First-principles data

crystal, symmetry, theory, remark, result
Sc6AsSe5, C2/m, DFT-r2SCAN, -, Sc 3d orbital occupancy per atom 1.9; E_F-referenced center of mass of the occupied Sc 3d partial DOS -3.25 eV; As 4s orbital occupancy per atom 1.5; E_F-referenced center of mass of the occupied As 4s partial DOS -12.04 eV; As 4p orbital occupancy per atom 4.0; E_F-referenced center of mass of the occupied As 4p partial DOS -3.82 eV
Mo2WTa, #71, DFT-r2SCAN, -, mean atomic volume 16.2 Å³/atom
Ti4C2BiAs, #187, DFT-r2SCAN, -, small-sphere absorption in water over the 400–700 nm range 15 μm²/μm³; small-sphere absorption in water over the 700–1350 nm range 5.6 μm²/μm³
AlRu5Zr4, #123, DFT-r2SCAN, "metallic, and in good metals electrons carry most of the heat", Pugh's ductility index (B/G) 2.11; P-wave velocity V_P 5.95 km/s; shear sound velocity 3.21 km/s; average speed of sound 3.58 km/s; Debye characteristic temperature 418 K; minimum lattice thermal conductivity 1.1 W/mK
GaIr6Ru, #123, DFT-r2SCAN, -, R at λ = 450 nm 71 %; R at λ = 550 nm 74 %; R at λ = 633 nm 73 %; R at λ = 650 nm 73 %
MgY5La6, #71, DFT-r2SCAN, "metallic, and in good metals electrons carry most of the heat", Pugh's ductility index (B/G) 1.72; P-wave velocity V_P 3.27 km/s; shear sound velocity 1.87 km/s; average speed of sound 2.08 km/s; Debye characteristic temperature 189 K; minimum lattice thermal conductivity 0.36 W/mK
BiIn2Ag, #160, DFT-HSE06, -, calculated band gap E_g 0.00 eV
Al2ZnLa, #62, DFT-r2SCAN, -, electric field gradient V_zz at La 2.72 ×10²¹ V/m²; quadrupole asymmetry parameter for lanthanum 0.08; La quadrupolar coupling constant C_Q (absolute value) 13.5 MHz; highest-frequency La NQR line 2.90 MHz; electric field gradient V_zz at Zn -2.18 ×10²¹ V/m²; quadrupole asymmetry parameter for zinc 0.85
Sc6P2SeS3, C2/m, DFT-r2SCAN, -, S 3p orbital occupancy per atom 4.8; E_F-referenced center of mass of the occupied S 3p partial DOS -5.41 eV
PtSmGe2, #71, DFT-r2SCAN, -, unscreened Drude ħω_p 3.48 eV; smallest principal Drude plasma energy ħω_p 2.52 eV; energy of the lowest plasmon mode 15.99 eV; fraction of incident sunlight absorbed by an opaque specimen 49 %; T_vis of a 10 nm film 25 %; spectral width of the indefinite-permittivity range 0.00 eV
SnPb3Te4, #123, GW (G₀W₀@r²SCAN), -, calculated band gap E_g 0.71 eV
PuCuCl6, #12, r²SCAN+rVV10, -, magnetisation μ_0M 0.17 T